r2SCAN+rVV10 predicts that Mn2Ga2S5 (space group P-3m1) has an E_exf of 17.0 meV Å⁻² and an exfoliation energy E_exf (dispersion term omitted) of 2.97 meV Å⁻².

hybrid DFT (HSE06) gives MgCu2GeSe4 (space group I-4) a lowest formation energy of an A_B + B_A antisite defect pair of 0.20 eV.